| Crystal | Space group | Method | Density of states within about 0.2 eV of the Fermi level [states/eV per atom] |
|---|---|---|---|
| LuRh3B2 | P6/mmm | r²SCAN | 0.378 |